ferroelectric NaNO₂ by LDA -> formation energy -1.23 eV per atom [experiment: formation enthalpy -358.7 kJ/mol, or -0.9294 eV/atom (298 K)]
Ti₂HgI₂Br₂ (C2/m, monoclinic) by HSE06 (remark: doubtful: it relaxed to a cell whose proportions differ from the given one's by over 8%) -> formation energy -0.93 eV per atom
YPd₃Al₂ intermetallic (P6/mmm, hexagonal) by PET-OMat-S (machine-learned potential) -> formation energy -0.87 eV per atom
HfAuZn₂ intermetallic (F4̄3m, cubic) by r2SCAN -> formation energy -0.30 eV per atom
KLaPbF₆ (potassium lanthanum lead fluoride) (P3, trigonal) by PBEsol+D3(BJ) (remark: doubtful) -> formation energy -3.46 eV per atom
In3GaSbAs3 (Amm2) by r2SCAN -> formation energy -0.35 eV per atom
Li2Ba2ZrS5 (C2/m) by rSCAN (remark: doubtful: it includes the strain energy of another functional's geometry) -> formation energy -2.01 eV per atom
V₂NiCu intermetallic (P4/mmm, tetragonal) by vdW-DF-cx (remark: doubtful: it includes the strain energy of another functional's geometry) -> formation energy -0.04 eV per atom
Al3BN2As2 (Cm) by r2SCAN -> formation energy -0.65 eV per atom
CoGeSi (F4̄3m, cubic) by N12 -> formation energy -0.43 eV per atom
SrMgZn5 (I-4m2) by PET-MAD-S 1.6 (machine-learned potential) -> formation energy -0.21 eV per atom
MgYNi₂Bi₂ intermetallic (P3̄m1, trigonal) by PET-OMat-S (machine-learned potential) -> formation energy -0.29 eV per atom